We ran r²SCAN+rVV10 on the ligand transfer F* + AlCl(CH3)2 → Cl* + AlF(CH3)2, which hands Cl to a top Ca atom (originally bonded to 7 F) on CaF2(111) (1.52 nm² cell) and found that its r(Cl–Ca) for the newly formed bond, product is 2.82 Å.